{"formula": "rhombohedral SnGe4S4Te", "sg": "R3m", "case": "(11-20) face, film thickness 3.9 Å", "xc": "GGA-PBEsol", "mean nearest-neighbour (NN) spacing [angstrom]": 2.488, "distance between the top and bottom atomic planes of the slab [angstrom]": 2.219, "min. internuclear distance [angstrom]": 2.431}
{"formula": "cubic Fe2HfGe", "sg": "Fm-3m", "case": "(110) face, film thickness 12.5 Å", "xc": "GGA-PBEsol", "mean nearest-neighbour (NN) spacing [angstrom]": 2.512, "distance between the top and bottom atomic planes of the slab [angstrom]": 10.70, "min. internuclear distance [angstrom]": 2.443}